DFT results

| crystal | case | functional | remark | ΔE_ads for the molecularly adsorbed state (negative = stable) [eV] |
|---|---|---|---|---|
| amorphous SiO2 with 4.1 OH per nm² | bis(cyclopentadienyl)ruthenium adsorbed on a full inhibitor layer of acetic acid (bound by AcOH + OH* → C2H3O2* + H2O; 3.4 per nm²), 1.45 nm² cell | r2SCAN+rVV10 | not checked against measurements; one patch of a glass that a learned potential made; the slab has a lower form | -0.68 |
| Ru(0001)-(2×2)-O (0.25 ML, hcp sites) | (dimethylamino)trimethylsilane adsorbed, 1.01 nm² cell | r2SCAN+rVV10 | not checked against measurements | -1.21 |
| a-Si3N4 with an areal density of 4.3 per nm² for NH2 and 4.3 per nm² for NH | tetrakis(ethylmethylamido)hafnium adsorbed on a full inhibitor layer of acetylacetone (enol) (bound by Hacac + NH2* → C5H7O2* + NH3; 3.4 per nm²), less one molecule per cell,, 1.16 nm² cell | rev-vdW-DF2//r2SCAN+rVV10 | not checked against measurements; crowded by its periodic images; one patch of a glass that a learned potential made; the slab has a lower form | -0.99 |
| bare W(110) | bis(diethylamino)silane adsorbed on a full inhibitor layer of butanethiol (bound by BuSH → C4H9* + S* + ½ H2; 2.7 per nm²), 1.48 nm² cell | rev-vdW-DF2//r2SCAN+rVV10 | not checked against measurements | -0.84 |
| clean Mo(110) surface | bis(ethylcyclopentadienyl)ruthenium adsorbed on a full inhibitor layer of pyridine (bound by pyridine → C5H4N* + ½ H2; 4.6 per nm²), less one molecule per cell,, 1.54 nm² cell | optB88-vdW//r2SCAN+rVV10 | not checked against measurements | -1.10 |
| clean TiN (100) facet | RuO4 adsorbed on a full inhibitor layer of 3-hexyne (bound by hexyne → C6H9* + ½ H2; 2.8 per nm²), 1.78 nm² cell | optB88-vdW//r2SCAN+rVV10 | not checked against measurements; its electronic state is in doubt | -4.10 |
| clean Cu(111) surface | tetrakis(dimethylamido)hafnium adsorbed on a full inhibitor layer of 2,2,6,6-tetramethyl-3,5-heptanedione (enol) (bound by Hthd → C11H19O2* + ½ H2; 1.3 per nm²), less one molecule per cell,, 1.48 nm² cell | r2SCAN+rVV10 | not checked against measurements | -1.92 |
| amorphous Al2O3 with 7.2×10¹⁴ OH/cm² | MoOCl4 adsorbed on a full inhibitor layer of aniline (bound by aniline + OH* → C6H6N* + H2O; 4.5 per nm²), 1.11 nm² cell | optB88-vdW//r2SCAN+rVV10 | not checked against measurements; one patch of a glass that a learned potential made; the adsorbed precursor is ionized, so this holds only at about one per cell; the slab has a lower form | -0.89 |